Calculated properties

When NiC2O4 (space group P21/c) is calculated with MS-PBEl (remark: doubtful), the hole eff. mass (directional harmonic avg.) is 1.708 m0.
When potassium cadmium hydride (K2CdH4) (space group I4/mmm) is calculated with GGA-PBEsol (remark: doubtful), the hole eff. mass (directional harmonic avg.) is 0.347 m0.
When C9H5N (space group P-1) is calculated with AK13 (remark: doubtful), the hole eff. mass (directional harmonic avg.) is 6.442 m0.
Measurements on CdSe (P63mc) find a hole mass of 0.6 m_e. We ran N12 on cadmium selenide (CdSe) (space group R3m) and found that its hole eff. mass (directional harmonic avg.) is 0.169 m0.
When In3Al2P3As2 (space group R3m) (-3.6% biaxial strain in the (0001) plane) is calculated with r2SCAN meta-GGA, the hole eff. mass (directional harmonic avg.) is 0.237 m0, the elastic strain energy is 32.40 meV atom⁻¹ and the mean in-plane normal stress in the tension-positive convention is -6.133 GPa.
We ran GGA-PBEsol on α-SrSiO3 (-0.5% biaxial strain in the (010) plane) (remark: doubtful) and found that its hole eff. mass (directional harmonic avg.) is 3.956 m0.
When Ga5P3Se3 (space group Pmm2) is calculated with GLLB-SC, the hole eff. mass (directional harmonic avg.) is 0.631 m0.
We ran HLE17 on In3Y4BN8 (space group P3m1) (at 5 GPa) (remark: doubtful) and found that its hole eff. mass (directional harmonic avg.) is 0.401 m0.
When GeSSe (space group Ima2) (on the lattice of SiSSe) is calculated with r²SCAN+rVV10, the hole eff. mass (directional harmonic avg.) is 1.790 m0.
We ran TASK on CsBrF6 (space group R-3m) (remark: doubtful) and found that its hole eff. mass (directional harmonic avg.) is 9.051 m0.
We ran GGA-PBEsol on NaPtO6I (space group P312) and found that its hole eff. mass (directional harmonic avg.) is 2.986 m0, its VRH shear modulus G is 32.73 GPa, its Hill-averaged Young's modulus is 83.80 GPa, its elastic modulus C11 is 210.0 GPa and its elastic modulus C12 is 101.0 GPa.
When calcium phosphide (CaP4) (space group P21/c) is calculated with r2SCAN meta-GGA, the hole eff. mass (directional harmonic avg.) is 0.571 m0, the VRH shear modulus G is 26.09 GPa, the Hill-averaged Young's modulus is 67.28 GPa, the Poisson's ratio (Voigt–Reuss–Hill average) is 0.289 and the v_L (polycrystal) is 6.117 km/s.